Within LAK ΔSCF on r2SCAN geometries, the nearest metal to an H on metal at an O vacancy holding one H (charge +1) in amorphous Ga-Zn oxide (Ga:Zn = 1:2) (remark: not checked against measurements; a learned potential made the glass; some sites include a lasting rearrangement of the glass) is found to have a scatter (1σ) of the core-level Ga 2p binding-energy shift (over 16 sites where that is Ga) of 0.25 eV and a scatter (1σ) of the core-level Zn 2p binding-energy shift (over 5 sites where that is Zn) of 0.20 eV.